a monoclinic ordered CaGeSe1.5Te1.5(010) slab [Cm] (4.8 Å film) was studied in PBEsol, where its electron affinity χ equals 3.73 eV.

monoclinic magnesium lead tin selenide (MgPb4SnSe6) [P2/m] was studied in PBE, where its V/N equals 28.2 Å^3/atom.

tetragonal ordered CsIn0.5Al0.5Br0.5Cl2.5 [I4mm] was studied in HSE06, where its calculated bandgap energy equals 3.25 eV.

A neutral Se-on-Te antisite (site 2 of 3) in a sheet of Sb4SeTe5 (20-atom cell) was studied in PBE, where its thickness d from the bottommost to the topmost atom equals 7.407 Å, its average outward relaxation of the first-neighbor shell around the defect equals -0.025 Å and its maximum change in position of a host atom equals 0.059 Å.

Within LDA, the (11-20) facet of hexagonal RhCo intermetallic [P-6m2] (7.9 Å film) is found to have a calculated bandgap energy of 0.00 eV.

a hexagonal Os(10-10) slab [P6_3/mmc] (9.4 Å film) was studied in rev-vdW-DF2 (remark: doubtful: it includes the strain energy of another functional's geometry), where its γ_surf equals 4.05 J/m^2.

Within PBE, nickel incorporated on the cobalt sublattice (NiCo) in B2 CoFe (1 in 16) is found to have a ΔE_sub of 0.30 eV.

Within WC, the (101) surface of φ-AgIn2 [I4/mcm] (11.2 Å film) (remark: doubtful: it includes the strain energy of another functional's geometry) is found to have a γ_surf of 0.68 J/m^2.

A neutral chlorine vacancy (VCl) (site 1 of 2) in monoclinic aluminum chloride (AlCl3) [C2/m] (under -1.5% of biaxial strain in the (001) plane, 32-atom cell) was studied in PBEsol+D3(BJ), where its total spin moment ms of the cell equals 1 Bohr magnetons and its maximum local spin moment equals 0.310 Bohr magnetons.

The (010) surface of Ta2Mo2AsP3 [Cm] (5.0 Å film) was studied in PBEsol, where its average DOS within approximately ±0.2 eV of the Fermi level equals 0.838 states/eV per atom.

Within LDA, an atomically thin sheet of monoclinic ordered Hf0.5Ti0.5SSe [Pm] (1 layer) (remark: doubtful) is found to have an average DOS within approximately ±0.2 eV of the Fermi level of 0.134 states/eV per atom.

A (100)-oriented slab of MgSiO3 (about 12 Å thick (on the ordered crystal's own axes), with Se for the outermost O) was studied in vdW-DF-C09, where its electron affinity χ equals 3.32 eV.

Within RPBE, a (001)-oriented slab of ordered Hf0.5Zr0.5O2 (about 8 Å thick ({101} on the underlying tetragonal axes), with Se for the outermost O) is found to have an IP of 6.30 eV.

a cubic ZnTe(110) slab (4.3 Å film) was studied in PBE0@PBE, where its calculated bandgap energy equals 3.96 eV. In the lab, bulk ZnTe (F-43m) shows a band gap of 2.3 eV (300 K).

A (111) film of Au (about 9 Å thick) was studied in revPBE, where its workfunction equals 4.82 eV.

Fe8SeSTe6 [Amm2] was studied in LDA (remark: doubtful: it includes the strain energy of another functional's geometry), where its alloy formation enthalpy from the I4mm parent compounds Fe4STe3 and Fe4SeTe3 equals 1.894 meV atom⁻¹.

a fcc Ag(110) slab (10.0 Å film) was studied in r²SCAN (remark: doubtful: it includes the strain energy of another functional's geometry), where its γ_surf equals 1.06 J/m^2. As measured, Ag (Fm-3m) has a mean surface energy of 1.12 J/m² (solid at melting point).

A neutral sulfur antisite on the selenium site (SSe) (site 3 of 3) in trigonal ordered In0.75Ga0.25Se0.75S0.25 [P3m1] (32-atom cell) was studied in HSE06@PBE, where its calculated largest gap near EF equals 1.187 eV and its calculated gap between the highest occupied and lowest unoccupied levels equals 1.187 eV.

Within PET-MAD-S 1.6 (machine-learned potential), MgIn3Pt4Zn4 [Pmm2] (remark: doubtful: the cell and its end members may not have kept one structure) is found to have an alloy formation enthalpy from the Imma parent compounds MgPtZn and InPtZn of -15.12 meV atom⁻¹.

Within HSE06, cubic ordered HgSe0.25S0.75 [P-43m] (remark: doubtful: it includes the strain energy of another functional's geometry) is found to have an alloy formation enthalpy from the F-43m parent compounds HgSe and HgS of 6.006 meV atom⁻¹.

Within LDA, the (11-20) surface of WMoN [R3m] (5.7 Å film) is found to have an average DOS within approximately ±0.2 eV of the Fermi level of 0.691 states/eV per atom.

Within LAK, the (010) facet of orthorhombic tantalum oxide (Ta2O5) [Cmmm] (19.7 Å film) is found to have an IP of 5.90 eV.

Within PBE, Ta2NbSi6 [C222] is found to have a formation energy per atom of -0.50 eV per atom.

trigonal titanium molybdenum nitride (TiMoN2) [P-3m1] was studied in LDA, where its formation energy per atom equals -1.42 eV per atom.